DFT results

With r2SCAN, with a core hole, we obtain for ε-Au₃In (element: Au) an average Au 4f7/2 binding energy (core-hole method) of 84.31 eV and a maximum Au 4f7/2 BE difference between sites of 0.02 eV.
Calculations on trigonal ScAuSb₂ [P3̄m1] (element: Au) with r2SCAN, with a core hole yield an average Au 4f7/2 binding energy (core-hole method) of 84.59 eV and a maximum Au 4f7/2 BE difference between sites of 0.00 eV.